Within PBEsol, SbInSe3 [P21/m] (remark: doubtful) is found to have a β of the conventional cell of 90.89 °.